Task: estimate the optB86b-vdW result for Sn2Ge2AsO7 [Cm] (far pair) (remark: doubtful: it includes the strain energy of another functional's geometry).
Answer: defect pairing energy (negative when pairing is favourable) -1.298 eV

Task: estimate the r2SCAN result for Hf2Zr5TaON7 [P1] (close pair) (remark: doubtful: the reference from which the result counts may be unsound).
Answer: defect pairing energy (negative when pairing is favourable) 0.283 eV

Task: estimate the SevenNet-0 (machine-learned potential) result for In6Ga6PN9As2 [P3m1] (far pair).
Answer: defect pairing energy (negative when pairing is favourable) 0.207 eV

Task: estimate the PBEsol result for Zr2Rh25 [I4/mmm] (middle pair) (remark: doubtful).
Answer: defect pairing energy (negative when pairing is favourable) 0.004 eV

Task: estimate the PBEsol result for Ru4BeSn7 [Imma] (far pair) (remark: doubtful).
Answer: defect pairing energy (negative when pairing is favourable) -0.138 eV

Q: What does OFR2 give for Na10Pd5S9O [P1] (middle pair) (remark: doubtful: it includes the strain energy of another functional's geometry)?
A: The defect pairing energy (negative when pairing is favourable) is -0.017 eV.

Q: What does HSE06 give for LaW8C9 [Cc] (middle pair) (remark: doubtful: it includes the strain energy of another functional's geometry)?
A: The defect pairing energy (negative when pairing is favourable) is -1.201 eV.

Q: What does SevenNet-l3i5 (machine-learned potential) give for Ga7Al7O12F2 [P-1] (middle pair)?
A: The defect pairing energy (negative when pairing is favourable) is -0.012 eV.

Q: What does HSE06 give for Ge8SnSe7 [P1] (far pair) (remark: doubtful: it includes the strain energy of another functional's geometry)?
A: The defect pairing energy (negative when pairing is favourable) is -0.099 eV.

Q: What does r2SCAN+D3(BJ) give for In3Zn2Ga10P15 [P1] (far pair) (remark: doubtful)?
A: The defect pairing energy (negative when pairing is favourable) is 0.028 eV.

Task: estimate the r2SCAN result for Mn4InCo7Si4 [Amm2] (middle pair) (remark: doubtful).
Answer: defect pairing energy (negative when pairing is favourable) -0.367 eV

Task: estimate the GFN1-xTB (tight binding) result for Ti5MoSe8 [Pm] (middle pair) (remark: doubtful: it includes the strain energy of another functional's geometry).
Answer: defect pairing energy (negative when pairing is favourable) 0.236 eV

Q: What does HSE06 give for Mg2Cd2Zn4AsTe7 [P1] (close pair) (remark: doubtful: it includes the strain energy of another functional's geometry)?
A: The defect pairing energy (negative when pairing is favourable) is -0.088 eV.

Task: estimate the GFN1-xTB (tight binding) result for Ti7PtC5 [Cm] (far pair) (remark: doubtful: it includes the strain energy of another functional's geometry).
Answer: defect pairing energy (negative when pairing is favourable) 1.656 eV

Q: What does r2SCAN+rVV10 give for Mg7AuC12 [P1] (close pair)?
A: The defect pairing energy (negative when pairing is favourable) is -0.536 eV.

Task: estimate the PBE0 result for Ga19Sn2P15Sb6 [Cm] (middle pair) (remark: doubtful: it includes the strain energy of another functional's geometry).
Answer: defect pairing energy (negative when pairing is favourable) -0.328 eV